Compound & Symmetry & Case & Theory & Remark & Result \\
\hline
monoclinic ZnSiO$_3$ & No. 12 & neutral vacant Zn site (Va$_\text{Zn}$), calculated in a cell of 30 atoms & AM05 & - & net spin magnetisation per cell 2 μ_B; maximum atom-resolved spin moment 0.275 μ_B \\
monoclinic AlCu & No. 12 & - & r2SCAN & - & DOS within ~0.2 eV of E$_F$ 0.331 states/eV per atom \\
HgSnCO & R3m & neutral Hg vacancy, 64-atom cell & HSE06 & - & maximum atom-resolved spin moment 0.446 μ_B \\
SrZrB4C4 & P4/m & Ba substituting for Sr, 1 in 4 & SevenNet-l3i5 (machine-learned potential) & - & energy of substitution 1.05 eV \\
trigonal Al$_3$PAsSb & No. 156 & - & PBEsol & doubtful & static dielectric constant κ 12.1 \\
rhombohedral SnBiSbTe$_4$ & No. 160 & 2D sheet, 1-layer-thick film & optB88-vdW & doubtful & E$_{vac}$ − E$_{VBM}$ 5.31 eV \\
orthorhombic CaMgF$_4$ & No. 65 & - & PBE+D3 & - & cell volume per atom 13.9 Å3/atom \\
monoclinic Hg$_2$InGa$_3$Se$_8$ & No. 5 & - & PBEsol & - & heat of formation -0.47 eV/atom \\
monoclinic ordered WSe$_{0.25}$Te$_{1.75}$ & No. 6 & neutral vacant Te site (Va$_\text{Te}$) (site 6 of 7), relative to the pure elements, supercell of 24 atoms & rev-vdW-DF2 & - & formation energy 2.71 eV \\
monoclinic ordered MoS$_{0.25}$Se$_{1.75}$ & No. 8 & neutral vacant Mo site (Va$_\text{Mo}$) (site 4 of 4), relative to the pure elements, supercell of 24 atoms & rVV10 & doubtful: it includes the strain energy of another functional's geometry & formation energy 4.33 eV \\
orthorhombic MgSiP$_2$ & No. 33 & (010) surface, d$_{slab}$ = 12.1 Å & PET-OMAD-S (machine-learned potential) & - & specific surface energy 0.78 J/m^2 \\
tetragonal CrTaO$_4$ & No. 109 & (110) surface, d$_{slab}$ = 9.3 Å & r2SCAN & - & avg. NN distance r$_{NN}$ 1.901 Å; geometric slab thickness excluding atomic radii 8.922 Å; minimum nearest-neighbour distance 1.847 Å \\